1. a free-standing (010) film of 6 cation layers cut from polar orthorhombic (Pca21) HfO2, polar axis c, with 1 HF taken up on each face per 26 Å² cell: r2SCAN on r2SCAN+rVV10 geometries (remark: not checked against measurements; the bare film is only metastable) [E(slab + n HF) − E(bare slab) − n E(HF)]/n -2.492 eV
2. free-standing (101) slab of polar orthorhombic (Pca21) Hf0.5Zr0.5O2 with 8 cation layers, both faces modified, each with 3 × (2 F replacing one O) per 37 Å² cell, Hf and Zr occupying alternate planes, polar along c: one-shot HSE06 on r2SCAN+rVV10 orbitals and geometries (remark: not checked against measurements; includes the effect of the field from its faces' net charge; the bare film is only metastable; it may have no barrier to the lower form; only metastable) surface reaction energy for HF on the bare film, per O swapped for 2 F with H2O eliminated (negative if downhill) -2.038 eV
3. a free-standing (110) film of 4 cation layers cut from non-polar orthorhombic (Pbcn) ZrO2, indexed on a 5.0 × 5.6 × 5.2 Å cell, with 2 H2O taken up on each face per 39 Å² cell: one-shot HSE06 on r2SCAN+rVV10 orbitals and geometries (remark: the same calculation in r2SCAN+rVV10 missed its lab check; the Pbcn crystal isn't quite a minimum; the bare film is only metastable; it may have no barrier to the lower form; only metastable) [E(slab + n H2O) − E(bare slab) − n E(H2O)]/n -1.653 eV